## VGaF$_{6}$ [R-3]
TM results
volume: 11.6 Å³ per atom

## Cu$_{2}$AgAl$_{3}$ [P4/mmm]
GGA-PBEsol results
volume: 14.1 Å³ per atom